Simulation summary

r2SCAN gives the recoil ejection of N from the surface of initially bare Mo(110), then modified (added N: 10.7 per nm²) (kick along the outward normal to the N atom, which has 3 N-Mo bonds to the surface and lies 0.33 Å below the highest atom, 0.84 nm² cell at 0 K) a mean N-Mo bond length between it and the substrate before the kick of 1.98 Å, a Bader charge on the kicked N atom before the kick of -1.12 e and an average QTAIM charge of the Mo atoms directly bonded to it before the impulse of 0.90 e.